Computed values

[PET-OMat-S (machine-learned potential)] Co2Pt in I41/amd, (001) surface, 21.9 Å film: surface formation energy = 1.96 J/m^2
[r²SCAN] La6GaSb2 in P-62m, (10-10) surface, 14.7 Å film: average DOS within approximately ±0.2 eV of the Fermi level = 1.347 states/eV per atom
[r2SCAN+D3(BJ)] Hf4ZrS10 in P-3m1, No. 164, Nb incorporated on the Hf sublattice (site 1 of 2), on 1 of 12 sublattice sites (remark: doubtful): calculated largest gap near EF = 0.621 eV
[MACE-MPA-0 (machine-learned potential)] Pd3Si in I-4: second-order elastic constant C44 = 40.87 GPa, Poisson's ratio (Hill) = 0.415
[r2SCAN+D4] CuIn3 in P21/m, No. 11: average DOS within approximately ±0.2 eV of the Fermi level = 0.348 states/eV per atom
[HSE06] ScInSe2 in R-3m, No. 166, (11-20) slab, 9.6 Å thick: ionization energy = 4.33 eV
[HSE06] Zr3RhNi2Ga3 in P-62m, No. 189, (10-10) slab, 12.0 Å thick: calculated bandgap = 0.00 eV
[SevenNet-0 (machine-learned potential)] Ba7GaBi2O2 in I4/mmm, No. 139, (0 0 1) slab, 14.4 Å thick: surface formation energy = 0.24 J/m^2
[r2SCAN+SOC] Y3Te2Se in I4/mmm, No. 139, (0 0 1) slab, 9.1 Å thick (remark: doubtful): E_vac − EF = 2.98 eV
[GGA-PBEsol] SrCa5Se6 in C2/m, (010) surface, 18.9 Å film: calculated bandgap = 1.55 eV
[HSE06] HfRh2Al5 in I4/mmm, No. 139, (1 0 0) slab, 8.1 Å thick: E_vac − EF = 4.59 eV
[HSE06] Pb2SeTe in I41/amd, (001) surface, 9.4 Å film: electron affinity χ = 3.88 eV
[r²SCAN] CrAlF6 in R-3, No. 148, (11-20) slab, 12.4 Å thick: surface formation energy = 1.09 J/m^2
[HSE06] KNaCdSnS4 in I-4, No. 82, Au incorporated on the Cd sublattice, on 1 of 4 sublattice sites: calculated E_LUMO − E_HOMO = 1.126 eV, total spin moment ms of the cell = 1 μ_B, maximum site-projected spin moment = 0.335 μ_B
[HSE06] TaNb2O6 in P42/mnm: calculated bandgap = 0.00 eV
[LDA] TaNbP2 in C2, No. 5, Ti incorporated on the Nb sublattice (site 1 of 2), dopant: Ti, 11.1%: calculated E_LUMO − E_HOMO = 0.000 eV